At the DFT-PBEsol level, a neutral Si-on-Te antisite defect (site 1 of 2) in Y4SiSbTe2 (space group No. 10) (32-site supercell, all Δμ = 0 relative to the elemental phases) shows a defect formation energy of 1.53 eV.

At the vdW-DF3-opt1 level, the (001) surface of TiHf2C2 (space group No. 12) (11.7 Å thin film) shows a work function Φ of 3.14 eV.

According to PET-OMat-S (machine-learned potential), a neutral vacant As site (site 2 of 5) in Ga2In6P3As5 (space group No. 1) (32-site supercell, all Δμ = 0 relative to the elemental phases) has a defect formation energy of 1.99 eV.

At the DFT-PBEsol level, a neutral vacant O site (site 9 of 10) in Cr3K2O10 (space group No. 14) (60 atoms/cell) shows a computed largest gap near E_F of 1.898 eV and a computed E_gap (HOMO-LUMO) of 1.898 eV.

According to r²SCAN+SOC, a neutral vacant Pb site in OsPbO3 (space group No. 141) (40-site supercell, all Δμ = 0 relative to the elemental phases) (remark: doubtful: it includes the strain energy of another functional's geometry) has a defect formation energy of 0.85 eV.

At the r²SCAN+rVV10 level, a Ge-on-Ga substitution in GaIn2P2Sb (space group No. 44) (sublattice concentration 1/5) shows an energy of substitution of 1.58 eV.

According to DFT-r2SCAN, a neutral Li interstitial in SnPb2MgTe4 (space group No. 10) (32-site supercell, all Δμ = 0 relative to the elemental phases) has a defect formation energy of -0.07 eV.

At the DFT-PBEsol level, a Mn-on-Cr substitution in CrNa3H6 (space group No. 148) (sublattice concentration 1/7) shows a total spin moment m_s of the cell of 20 μB and a largest on-site spin moment of 2.184 μB.